compound, system, method, remark, O 1s binding energy shift relative to the average inside the defect-free amorphous Al₂O₃ [eV]
all-amorphous Al₂O₃-on-SiO₂ stack, O atom (bonded to 1 Si at 1.59 Å and 1 Al at 1.71 Å with an angle of 119°; 2.7 Å from the defect's centre; 0.4 Å into the amorphous SiO2 from the interface) at an O vacancy (charge +2; 1.2 Å into the amorphous Al2O3 from the interface) in a stack, r2SCAN ΔSCF on HSE06 geometries, atoms' shifts narrowly missed their lab check; one small model of the interface; includes a wider rearrangement of the stack; includes this model's interface dipole, 0.72